DFT results

interstitial H near the Al2O3/Ge(001) interface, 0.5 Å into the amorphous Al2O3 from interface 2, the lower (001) face of Ge against Al2O3, bonded to 1 O at charge +1, bonded to 1 O at charge -1; HSE06 hybrid DFT (remark: one site in one model; the H stays a proton, with its electrons on the stack's own atoms; not converged with the cell's size; this method missed its lab check); spacing of the (q/q−1) and (q+1/q) charge transition levels, U_eff = ε(q/q−1) − ε(q+1/q), at q = 0 -2.43 eV
interstitial-type O defect near the boundary of non-crystalline HfO2 on non-crystalline InGaZn4O7, 0.1 Å from interface 2 in a-HfO2, bonded to 1 O for q = +2 and to 2 Hf + 1 In for q = -2; r2SCAN meta-GGA (remark: one site in one model; the defect moves or rebonds away from this site; its depth differs with its charge; the same calculation in HSE06 missed its lab check); spacing of the (q/q−1) and (q+1/q) charge transition levels, U_eff = ε(q/q−1) − ε(q+1/q), at q = 0 0.43 eV
near-interface V_Ga, fully strained (pseudomorphic) Al0.25Ga0.75N on GaN(0001), interface 2: N-polar GaN(000-1) against Al0.25Ga0.75N, site 1.6 Å into GaN with 4 N neighbours; r2SCAN meta-GGA (remark: one site in one model; the defect moves or rebonds away from this site; a broken-symmetry spin state; the same calculation in HSE06 missed its lab check); spacing of the (q/q−1) and (q+1/q) charge transition levels, U_eff = ε(q/q−1) − ε(q+1/q), at q = +2 -0.50 eV; spacing of the (q/q−1) and (q+1/q) charge transition levels, U_eff = ε(q/q−1) − ε(q+1/q), at q = +1 0.11 eV
In-vacancy defect near the interface between Al2O3 and In0.5Ga0.5As(110), 2.6 Å deep in In0.5Ga0.5As at the lower interface 2, In0.5Ga0.5As(110)/Al2O3, 4 As neighbours; HSE06 hybrid DFT (remark: one site in one model; the defect moves or rebonds away from this site; includes a wider rearrangement of the stack; not converged with the cell's size; an unsure charge correction; this method missed its lab check); spacing of the (q/q−1) and (q+1/q) charge transition levels, U_eff = ε(q/q−1) − ε(q+1/q), at q = 0 -2.22 eV
interstitial H near the interface between nitrided SiO2 and the (11-20) face of 4H-SiC, on the a-SiO2 side, 1.4 Å from interface 1, bonds: 1 N at charge +1, 1 Si at charge -1; HSE06 hybrid DFT (remark: one site in one model; the H stays a proton, with its electrons on the stack's own atoms; its depth differs with its charge; this method missed its lab check); spacing of the (q/q−1) and (q+1/q) charge transition levels, U_eff = ε(q/q−1) − ε(q+1/q), at q = 0 -1.82 eV
N-on-O substitutional defect near the amorphous HfO2/amorphous InGa3Zn2O8 heterointerface, z = 1.5 Å into a-InGa3Zn2O8 (z = 0 at interface 1), bonding neighbors: 2 Ga, 1 Hf; TASK (remark: one site in one model; a nearby site is lower; a lower state of another sort isn't counted; includes a wider rearrangement of the stack; not converged with the cell's size; an unsure charge correction; its depth differs with its charge; the same calculation in HSE06 missed its lab check); spacing of the (q/q−1) and (q+1/q) charge transition levels, U_eff = ε(q/q−1) − ε(q+1/q), at q = +4 0.40 eV; spacing of the (q/q−1) and (q+1/q) charge transition levels, U_eff = ε(q/q−1) − ε(q+1/q), at q = +3 0.75 eV
near-interface oxygen vacancy in a-La2O3/a-SiO2, 3.3 Å from interface 1 in a-SiO2, coordinated by 2 Si; r2SCAN meta-GGA (remark: one site in one model; not converged with the cell's size; the same calculation in HSE06 missed its lab check); spacing of the (q/q−1) and (q+1/q) charge transition levels, U_eff = ε(q/q−1) − ε(q+1/q), at q = -1 -0.72 eV
N occupying the oxygen site in a-InGaZnO4 cooled from the melt at 270 K/ps, where the host O atom was bonded to Ga at 1.87 and 1.92 Å, to In at 2.18 Å and to Zn at 2.22 Å; HSE06 (relaxed in HSE06) (remark: a learned potential made the glass; not checked against measurements, and a related check on crystals missed; one site in one model; may include the glass's own relaxation; includes a lasting rearrangement of the glass); effective Hubbard correlation energy U of the defect -0.39 eV
a Si vacancy near the interface of pseudomorphic Si on Si0.75Ge0.25(001), 2.0 Å into the Si from interface 1, at a site bonded to 4 Si; TASK (remark: one site in one model; a nearby site is lower; a lower state of another sort isn't counted; the same calculation in HSE06 missed its lab check); spacing of the (q/q−1) and (q+1/q) charge transition levels, U_eff = ε(q/q−1) − ε(q+1/q), at q = +1 0.07 eV; spacing of the (q/q−1) and (q+1/q) charge transition levels, U_eff = ε(q/q−1) − ε(q+1/q), at q = 0 0.67 eV; spacing of the (q/q−1) and (q+1/q) charge transition levels, U_eff = ε(q/q−1) − ε(q+1/q), at q = -1 0.15 eV
H interstitial near the interface of pseudomorphic In0.5Ga0.5As with InP(001), depth 3.1 Å in In0.5Ga0.5As from interface 1, As-bonded (1) at charge +1, Ga-bonded (1) at charge -1; HSE06 hybrid DFT (remark: one site in one model; its depth differs with its charge; this method missed its lab check); spacing of the (q/q−1) and (q+1/q) charge transition levels, U_eff = ε(q/q−1) − ε(q+1/q), at q = 0 -0.63 eV
interstitial H near the interface of Al2O3 on In-terminated InP(001), 4.4 Å into the amorphous Al2O3 from interface 1, the upper cation-terminated (001) face of InP against Al2O3, bonded to 1 O at charge +1, bonded to 2 Al at charge -1; r2SCAN meta-GGA (remark: one site in one model; its depth differs with its charge; the same calculation in HSE06 missed its lab check); spacing of the (q/q−1) and (q+1/q) charge transition levels, U_eff = ε(q/q−1) − ε(q+1/q), at q = 0 -3.62 eV
interstitial O near the interface of amorphous HfO2 on amorphous InGaZnO4, 0.8 Å into the amorphous InGaZnO4 from interface 2, bonded to 1 Hf + 1 In + 1 O at charge +1, bonded to 1 Ga + 2 Hf at charge -2; TASK (remark: one site in one model; includes a wider rearrangement of the stack; the defect moves or rebonds away from this site; its depth differs with its charge; the same calculation in HSE06 missed its lab check); spacing of the (q/q−1) and (q+1/q) charge transition levels, U_eff = ε(q/q−1) − ε(q+1/q), at q = 0 1.79 eV
O vacancy near the interface of amorphous SiO2 on single-layer MoS2, 5.1 Å from interface 1 in a-SiO2, coordinated by 2 Si; HISS (remark: one site in one model; not converged with the cell's size; the same calculation in HSE06 missed its lab check); spacing of the (q/q−1) and (q+1/q) charge transition levels, U_eff = ε(q/q−1) − ε(q+1/q), at q = +1 -1.22 eV
interstitial N near the interface of amorphous HfO2 on amorphous In3GaZn2O8, 0.6 Å into the amorphous In3GaZn2O8 from interface 2, bonded to 2 O at charge +3, bonded to 2 Hf + 1 In + 1 O at charge -1; TASK (remark: one site in one model; includes a wider rearrangement of the stack; not converged with the cell's size; the same calculation in HSE06 missed its lab check); spacing of the (q/q−1) and (q+1/q) charge transition levels, U_eff = ε(q/q−1) − ε(q+1/q), at q = +2 0.00 eV; spacing of the (q/q−1) and (q+1/q) charge transition levels, U_eff = ε(q/q−1) − ε(q+1/q), at q = +1 -0.83 eV; spacing of the (q/q−1) and (q+1/q) charge transition levels, U_eff = ε(q/q−1) − ε(q+1/q), at q = 0 1.43 eV
O_i defect in amorphous In-Zn oxide, cation ratio In:Zn = 1:3, site hosting a peroxo group at defect charge 0, one O having Zn neighbors at 1.98 and 2.00 Å, its partner Zn at 1.99 Å and In at 2.14 Å; HISS (remark: a learned potential made the glass; not checked against measurements, and a related check on crystals missed; a single hole may be bound too weakly; one site in one model; includes a lasting rearrangement of the glass); effective Hubbard correlation energy U of the defect -1.37 eV
an N vacancy near the interface of Si3N4 on GaN(1-100), 0.5 Å into the GaN from interface 2, at a site bonded to 3 Ga + 1 Si; HSE06 hybrid DFT (remark: one site in one model; includes a wider rearrangement of the stack; involves a charge at which the stack's own anions bond to each other; not converged with the cell's size; this method missed its lab check); spacing of the (q/q−1) and (q+1/q) charge transition levels, U_eff = ε(q/q−1) − ε(q+1/q), at q = +2 -0.73 eV
interstitial H near the interface of SiO2 on Si(111), 0.1 Å into the amorphous SiO2 from interface 1, bonded to 2 Si at charge +1, bonded to 1 Si at charge -1; TASK (remark: one site in one model; the same calculation in HSE06 missed its lab check); spacing of the (q/q−1) and (q+1/q) charge transition levels, U_eff = ε(q/q−1) − ε(q+1/q), at q = 0 0.04 eV
interstitial O defect in the near-interface region of an amorphous HfO2/monolayer MoS2 stack, 0.4 Å into the monolayer MoS2 from interface 1, bonded to 3 Hf at charge +1, bonded to 3 Hf at charge -2; HISS (remark: one site in one model; includes a wider rearrangement of the stack; the defect moves or rebonds away from this site; not converged with the cell's size; its depth differs with its charge; the same calculation in HSE06 missed its lab check); spacing of the (q/q−1) and (q+1/q) charge transition levels, U_eff = ε(q/q−1) − ε(q+1/q), at q = 0 3.70 eV; spacing of the (q/q−1) and (q+1/q) charge transition levels, U_eff = ε(q/q−1) − ε(q+1/q), at q = -1 -2.44 eV
O-vacancy defect near the interface between GeO2 and Ge(001), 4.8 Å from interface 1 in a-GeO2, coordinated by 2 Ge; HISS (remark: one site in one model; the same calculation in HSE06 missed its lab check); spacing of the (q/q−1) and (q+1/q) charge transition levels, U_eff = ε(q/q−1) − ε(q+1/q), at q = 0 1.84 eV
interstitial hydrogen near the interfaces of SiO2 with the two polar faces of Al0.25Ga0.75N, depth 2.6 Å in Al0.25Ga0.75N from interface 2 (N-polar (000-1) Al0.25Ga0.75N/SiO2), q = +1: bonded to 1 N, q = -1: bonded to 3 Al; r2SCAN meta-GGA (remark: one site in one model; the H stays a proton, with its electrons on the stack's own atoms; its depth differs with its charge; the same calculation in HSE06 missed its lab check); spacing of the (q/q−1) and (q+1/q) charge transition levels, U_eff = ε(q/q−1) − ε(q+1/q), at q = 0 -1.28 eV
Al vacancy near the Si3N4/Al0.25Ga0.75N interface, polar faces of Al0.25Ga0.75N, interface 2: N-polar Al0.25Ga0.75N(000-1) against Si3N4, site 3.9 Å into Al0.25Ga0.75N with 4 N neighbours; r2SCAN meta-GGA (remark: one site in one model; a nearby site is lower; a lower state of another sort isn't counted; the same calculation in HSE06 missed its lab check); spacing of the (q/q−1) and (q+1/q) charge transition levels, U_eff = ε(q/q−1) − ε(q+1/q), at q = -1 0.52 eV
O_i near the HfO2/SiO2/Si0.75Ge0.25(001) interface (Si0.75Ge0.25 strained to Si), a-SiO2 region, 0.9 Å from interface 1 (top face of Si0.75Ge0.25(001) facing SiO2), 2×Si at q = 0, 2×Si at q = -2; TASK (remark: one site in one model; its rebonding leaves an atom further out short of a bond; the defect moves or rebonds away from this site; not converged with the cell's size; its depth differs with its charge; the same calculation in HSE06 missed its lab check); spacing of the (q/q−1) and (q+1/q) charge transition levels, U_eff = ε(q/q−1) − ε(q+1/q), at q = -1 -2.35 eV
Si vacancy close to the SiO2/strained Si0.75Ge0.25(110) interface (in-plane lattice constant of Si), 0.8 Å into Si0.75Ge0.25 from interface no. 1, site having 1 O and 3 Si atoms as bonding partners; HSE06 hybrid DFT (remark: one site in one model; includes a wider rearrangement of the stack; not converged with the cell's size; a charge may be bound only by the small cell; this method missed its lab check); spacing of the (q/q−1) and (q+1/q) charge transition levels, U_eff = ε(q/q−1) − ε(q+1/q), at q = +1 0.28 eV
As vacancy near the HfO2/Ga-terminated GaAs(001) interface, interface 1 (HfO2 on the upper cation-terminated (001) face of GaAs), 4.7 Å into GaAs, bonded to 4 Ga; TASK (remark: one site in one model; not converged with the cell's size; the same calculation in HSE06 missed its lab check); spacing of the (q/q−1) and (q+1/q) charge transition levels, U_eff = ε(q/q−1) − ε(q+1/q), at q = 0 0.07 eV